Formula  Space group  System  Theory  Remark  Result
gaseous RuF(CO)3  -  name: tricarbonylfluororuthenium  binary-encounter-Bethe (BEB) theory on G0W0 levels//ωB97X-D3(BJ)  not checked against measurements  maximum total EI cross section 15.8 Å²; electron energy at the ionization cross section maximum 93 eV
Hf at an Ru site in a-Ru37Ta37N26  -  unweighted average over sites  DFT (r2SCAN)  not checked against measurements; a learned potential made the glass; only 2 sites gave a value  substitutional energy with respect to bulk hafnium and bulk ruthenium -0.45 eV
the reaction Ru(dmbd)(CO)3* → Ru(CO)3* + dmbd* on Ru(10-15) precovered with 5.9 NH per nm²  -  1.69 nm² cell, dmbd: 2,3-dimethylbutadiene  rev-vdW-DF2  this method missed its lab check on clean surfaces' barriers; the layer rearranges into a higher form than its reference, and a lower one may exist; an adsorbed state may be short-lived; the search may have missed a lower arrangement of the layer  barrier height from the adsorbed reactant to the transition state 0.78 eV
α-cristobalite SiO2(101) surface with 4.9 single silanol groups per nm²  -  N atom (in H3N2Ni; bonded to H, N and Ni; accepting an H bond from O) of the adsorbed product of the step O-Ni(acac)* + N2H4 → O-Ni(NHNH2)* + Hacac (earlier: Ni(acac)2 binds at O-H and loses acac as Hacac), at a coverage of 0.61/nm²  r2SCAN ΔSCF on r2SCAN+rVV10 geometries  not checked against measurements; the product may have lower forms  N 1s core-level shift (CLS) from the line of N with bonds to 2 H and to N in gas-phase N2H4 -0.14 eV; N 1s chemical shift in the initial-state approximation, referenced to nitrogen bonded to 2 H and one N in the free N2H4 molecule 1.89 eV; relaxation contribution to the N 1s chemical shift, referenced to nitrogen bonded to 2 H and one N in the free N2H4 molecule -2.03 eV
AlCl3 adsorbed on the Cl-precovered (5.9 nm⁻²), Al/Rh-terminated RhAl(110) surface  -  slab cell with a surface area of 1.01 nm²  rev-vdW-DF2  an adsorbed state may be short-lived  shortest adsorbate-to-substrate Al–Rh bond distance 2.47 Å; nearest-neighbor distance from adsorbate Al to surface Al 3.00 Å; shortest adsorbate-to-substrate Cl–Al bond distance 2.40 Å; maximum Al-Cl bond length within the adsorbate 2.30 Å
O diffusion along the coincidence interface of Rh(111) with N-terminated wurtzite AlN(000-1)  -  4:3 coincidence cell, rotation angle 30°, AlN strained by -0.1% and -0.1%  RPBE  the same calculation in r2SCAN missed its lab check; an idealized interface; metastable, as the host can rebuild around the defect  O interstitial migration barrier along [-101] 0.93 eV; O interstitial migration barrier along [1-21] 0.93 eV
silicon carbodiimide nitride  Aea2, no. 41  Pt_i, Δμi = 0 for all elements, relative to the elemental phases  hybrid DFT (HSE06)  a lower state may be missing; a hybrid suits this metal reservoir poorly; not checked against measurements  formation energy with the Fermi level at midgap 3.02 eV; energetically most favorable charge state, Fermi level halfway between VBM and CBM 0.00 e; defect formation energy ΔHD,q (q = +2, EF = EV) -0.61 eV; defect formation energy ΔHD,q (q = 0, EF = EV) 3.02 eV; defect formation energy ΔHD,q (q = -1, EF = EV) 6.79 eV; defect formation energy ΔHD,q (q = -2, EF = EV) 10.62 eV
orthorhombic Hf0.5Zr0.5O2(100) film on an amorphous SiO2 substrate  -  O atom (bonded to 2 Hf at 2.08 to 2.22 Å and 1 Zr at 2.11 Å; 4.0 Å from the defect's centre; 4.6 Å into the orthorhombic Hf0.5Zr0.5O2 from the interface) at interstitial H (charge -1; 4.2 Å into the orthorhombic Hf0.5Zr0.5O2 from the interface) in a stack  HSE06 ΔSCF  atoms' shifts narrowly missed their lab check; one small model of the interface; the alloy is an ordered stand-in  oxygen 1s binding-energy shift relative to the mean line inside defect-free orthorhombic Hf0.5Zr0.5O2 -0.48 eV
amorphous In-Ga-Zn-O (In:Ga:Zn = 2:1:2)  -  O atom (bonded to 3 In; to 3 In and 1 Ga without the defect; 3.75 Å from the defect) at interstitial H (charge +1; as a hydroxyl; nearest metals Zn at 2.5 Å, In at 2.6 Å, In at 2.7 Å, Zn at 2.9 Å and In at 3.1 Å)  HSE06 on r2SCAN geometries  such values missed their lab check; a learned potential made the glass  oxygen-17 quadrupolar coupling C_Q 3.52 MHz
an O vacancy near the interface of amorphous La2O3 on amorphous SiO2  -  0.3 Å into the amorphous SiO2 from interface 1, at a site bonded to 2 La + 1 Si  HISS  one site in one model; not converged with the cell's size; the same calculation in HSE06 missed its lab check  (+2/0) charge transition level above the VBM of amorphous La2O3 2.94 eV
amorphous In-Zn mixed oxide with a molar In-to-Zn ratio of 2:1  -  O atom (bonded to 3 In and 1 Zn at 2.04 to 2.27 Å), quenched sample no. 8, free of defects  r2SCAN with semicore states  such values missed their lab check; a learned potential made the glass  oxygen-17 quadrupolar coupling C_Q 2.22 MHz
self-trapped holes (a peroxide at charge +2) in amorphous Ga-Zn oxide (Ga:Zn = 5:1)  -  -  HSE06 (relaxed in HSE06)  a learned potential made the glass; not checked against measurements, and a related check on crystals missed  standard deviation of the (+2/0) charge transition level across sites at the top of the valence band 0.12 eV; standard deviation of the (+2/+1) charge transition level across sites at the top of the valence band 0.28 eV; standard deviation of the (+1/0) charge transition level across sites at the top of the valence band 0.29 eV; σ[ε(+2/0) − Ev] across sites at the VBM 0.13 eV; σ[ε(+2/+1) − Ev] across sites at the VBM 0.35 eV; σ[ε(+1/0) − Ev] across sites at the VBM 0.22 eV
lateral O diffusion within the coincidence-lattice interface of Rh(111) on N-terminated TiN(111)  -  16:13 coincidence cell, rotation angle 13.9°, TiN strained by -0.4% and -0.4%  RPBE  the same calculation in r2SCAN missed its lab check; an idealized interface; metastable, as the host can rebuild around the defect  [-101] diffusion activation energy, migration plus any defect formation 1.86 eV; [1-21] diffusion activation energy, migration plus any defect formation 1.86 eV; activation energy in the easiest direction minus the bulk value 0.53 eV; activation energy in the easiest direction minus the bulk value, plus the segregation energy -0.78 eV
monoclinic hafnium oxide  P2_1/c, no. 14  Lu_Hf-V_O associate, on O bonded to 3 Hf at 2.08 Å on average, magnetization 0 μB per cell at charge +1 and 1 μB per cell at charge 0, not the lowest-energy form at charge 0  DD-r2SCAN  -  transition level ε(1+/0) measured from the VBM 4.38 eV; transition level ε(1+/0) measured down from the CBM 2.20 eV
O vacancy with added SH near the a-HfO2/a-In2O3 interface  -  depth in a-In2O3 = 0.6 Å, relative to interface 1  hybrid DFT (HSE06)  one site in one model; the passivant doesn't stay bonded at the defect; its depth differs with its charge  M_tot (spin) for charge state +4 1 μB; peak single-atom spin from Hirshfeld population analysis, on S, in the +4 charge state 0.46 μB
polar orthorhombic (Pca21) Hf0.25Zr0.75O2 with Si on 6.25% of the cation sites  -  stress-free, one quasi-random Zr23Hf7Si2O64 cell, uniform polarization reversal with the polar and spacer layers swapping roles  DFT (r2SCAN)  not checked against measurements; a more distorted form of the stress-free polar phase is lower  polarization reversal barrier 13.8 meV per formula unit; E_reversed − E_initial (dopants fixed in place) -6.5 meV per formula unit; spontaneous polarization Ps (half the switched charge along c) 36.9 μC cm⁻²